Calculated properties

trigonal LaIn2N3 [P-3m1], neutral nitrogen self-interstitial, 24-atom host supercell, chemical potentials taken from the elemental phases
functional: PET-OMat-S (machine-learned potential)
formation enthalpy: 2.21 eV